## 4H-SiC [P6_3mc, hexagonal], B_Si defect, 4H polytype, charge 0, spin 1/2, on the hexagonal site of Si, about Cs symmetry, nucleus: Si with 4 C at 1.86 to 1.89 Å, 1.86 Å from the atom with the most spin
HSE06 results
remark: the isotropic part lacks core polarization
²⁹Si HFC Axx (principal value of smallest magnitude): 25.0 MHz
middle principal silicon-29 HFC value by magnitude: 25.2 MHz
largest-magnitude principal component of A(²⁹Si): 26.9 MHz

## diamond cubic Si [Fd-3m, cubic], (Al_Si + Zn_Si) complex, charge 0, spin 1/2, about Cs symmetry, nucleus: Si with 1 Zn at 2.32 Å and 3 Si at 2.33 to 2.36 Å, 4.06 Å from the atom with the most spin
HSE06 results
remark: the cell is far too small for this state; rough, as it's sensitive to the k-mesh; the isotropic part lacks core polarization
²⁹Si HFC Axx (principal value of smallest magnitude): 10.5 MHz
middle principal silicon-29 HFC value by magnitude: 13.8 MHz
largest-magnitude principal component of A(²⁹Si): 16.3 MHz

## beta-Si3N4 [P63/m], Ga on Si's site, charge 0, spin 1/2, about Cs symmetry, nucleus: Si with 4 N at 1.69 to 1.75 Å, 4.45 Å from the atom with the most spin, mean of 2 alike
HSE06 results
remark: the isotropic part lacks core polarization
²⁹Si HFC Axx (principal value of smallest magnitude): 1.02 MHz
middle principal silicon-29 HFC value by magnitude: 1.34 MHz
largest-magnitude principal component of A(²⁹Si): 1.47 MHz

## Si2N2O [Cmc21], vacancy of O next to a vacancy of Si, charge -1, spin 1/2, about C1 symmetry, nucleus: Si with 1 O at 1.64 Å and 3 N at 1.69 to 1.76 Å, 1.69 Å from the atom with the most spin
HSE06 results
remark: the isotropic part lacks core polarization
²⁹Si HFC Axx (principal value of smallest magnitude): 28.1 MHz
middle principal silicon-29 HFC value by magnitude: 34.7 MHz
largest-magnitude principal component of A(²⁹Si): 35.4 MHz

## alpha-quartz SiO2 [P3_221, trigonal], (C_Si + Ge_Si) complex, charge +1, spin 1/2, about C1 symmetry, nucleus: Si with 4 O at 1.60 to 1.66 Å, 1.66 Å from the atom with the most spin
HSE06 results
remark: the isotropic part lacks core polarization
²⁹Si HFC Axx (principal value of smallest magnitude): 37.1 MHz
middle principal silicon-29 HFC value by magnitude: 39.7 MHz
largest-magnitude principal component of A(²⁹Si): 40.2 MHz